Q: What does PET-OMAD-S+D3(BJ) (machine-learned potential) give for AlAs2Ga (P-4m2)?
A: The volume is 22.1 Å^3/atom.

Q: What does PBEsol give for MgO2Zn (Pm) ((010)-plane biaxial strain: -1%)?
A: The volume is 11.8 Å^3/atom.

Q: What does PBEsol give for CaNi2Si2 (I4/mmm)?
A: The volume is 14.9 Å^3/atom.

Task: estimate the GFN1-xTB (tight binding) result for Ge3Si2Sn (Imm2) (-1% uniaxial strain parallel to [010]).
Answer: volume 24.3 Å^3/atom

Q: What does PBEsol give for FeTe6Zn5 (P3m1)?
A: The volume is 28.6 Å^3/atom.

Task: estimate the LDA result for HgMnTe2 (P-3m1) (remark: doubtful: it relaxed to a cell whose proportions differ from the given one's by over 8%).
Answer: volume 25.3 Å^3/atom

Task: estimate the PBEsol result for NbO6Sr2Ti (P4/mmm).
Answer: volume 12.4 Å^3/atom

Task: estimate the PBEsol result for NiHgAl4 (R-3m) (-3% biaxial strain in the (0001) plane).
Answer: volume 16.9 Å^3/atom